First-principles data

## [Ce(C2H4NO2)2(OH)(H2O)3] in water, dodecahedral, doublet, ligand bound by 2 amine N and 2 carboxyl O; ligand, in any protonation state: glycinate
ωB97M-V/SMD//B3LYP-D4 with no outer waters results
maximum Ce–OH₂ Wiberg bond index: 0.27